DFT results

Q: What does LC-ωPBE give for Si DB with Si_2O backbonding near the HfSiO₄/Si(001) interface (0.7 Å into the Si from interface 1, the upper (001) face of Si against HfSiO4, total charge 0, reaction: among the atoms of Si• + HCl, a step that breaks O-Hf and O-H and forms Si-H and Si-Cl) (remark: one path at one site in one model; a more direct path may be much lower; not checked against measurements)?
A: The saddle-point energy relative to the neutral dangling bond and HCl at infinite separation is 1.57 eV.

Q: What does LC-ωPBE give for a Ge dangling bond (backed by three Ge) near the interface of Al2O3 on Ge(001) (0.6 Å into the Ge from interface 2, the lower (001) face of Ge against Al2O3, total charge 0, reaction: among the atoms of Ge• + HCl, a step that breaks O-Al, Al-Cl, O-H and Al-Cl and forms Ge-Cl, Ge-H and Al-O) (remark: one path at one site in one model; a more direct path may be much lower; not checked against measurements)?
A: The saddle-point energy relative to the neutral dangling bond and HCl at infinite separation is 1.62 eV.

Q: What does HISS give for a Si dangling bond (backed by three Si) near the interface of Al2O3 on Si(001) (0.5 Å into the Si from interface 2, the lower (001) face of Si against Al2O3, total charge 0, reaction: among the atoms of Si• + HCl, a step that breaks O-H) (remark: one path at one site in one model; a more direct path may be much lower; an end point may not be fully relaxed; more than one step, with one saddle converged; not checked against measurements)?
A: The saddle-point energy relative to the neutral dangling bond and HCl at infinite separation is 0.84 eV.

Q: What does r2SCAN+rVV10 give for the arsenic dangling bond with two Ga and one In back-bond neighbors near the interface between Al₂O₃ and In₀.₅Ga₀.₅As(110) (1.0 Å into the In0.5Ga0.5As from interface 1, the upper (110) face of In0.5Ga0.5As against Al2O3, total charge 0, reaction: among the atoms of As• + HCl, a step that breaks As-Ga, Al-O, Al-O, Al-O, Al-Cl and O-H and forms As-Cl, Ga-O, Al-O, Al-H, O-Al, Al-O and Al-H) (remark: one path at one site in one model; a more direct path may be much lower; may include a change elsewhere in the stack; not checked against measurements)?
A: The saddle-point energy relative to the neutral dangling bond and HCl at infinite separation is 2.01 eV.